First-principles data

crystal, case, method, remark, shortest bond length Mo-Mo [Å], longest bond length Mo-Mo [Å], bond length Mo-S (to the adsorbate) [Å]
pristine Mo(110), "surface Mo atom (bonded to 10 Mo, and to S of the adsorbate; level with the adsorbate-free surface's top heavy atom; one of 3 alike) beside reacted HexSH (split into C6H13S (on Mo) and H (on Mo)), adsorbed at an areal density of 0.89/nm²", r²SCAN+rVV10, other products may be lower, 2.66, 3.28, 2.40